First-principles data

- Ag4PtCu3 (C2/m): vdW-DF2 (remark: doubtful: it includes the strain energy of another functional's geometry) energy relative to the composition-weighted average of Pt5Cu3 and Ag5Cu3 in their R-3m forms -0.221 meV/atom